- substitutional carbon (C_O) with additional fluorine near the a-HfO2/a-InGaZnO4 heterointerface, 0.9 Å deep in a-InGaZnO4, measured from interface 1: hybrid DFT (HSE06) (remark: one site in one model; includes a wider rearrangement of the stack; its depth differs with its charge; an unsure charge correction; not checked against measurements) binding energy relative to interstitial F 5.0 Å into amorphous InGaZnO4, bound positive, Fermi level at the amorphous InGaZnO4 valence band edge 2.64 eV, binding energy of F relative to interstitial F at 5.0 Å into the amorphous InGaZnO4, positive for bound, EF at the a-InGaZnO4 midgap 2.64 eV